| compound | space group | method | Sommerfeld coefficient [mJ/(mol K²)] |
|---|---|---|---|
| KB6 | Pm-3m | PBEsol with the coupling to phonons | 4.08 |
| intermetallic CaLaIn2 | I4/mmm, tetragonal | PBEsol with the coupling to phonons | 6.06 |
| Ca2HfTaN4 (calcium hafnium tantalum nitride) | R-3m, rhombohedral | PBEsol with the coupling to phonons | 5.80 |
| Ni2CuCdN (nickel copper cadmium nitride) | P4/mmm, tetragonal | PBEsol with the coupling to phonons | 4.17 |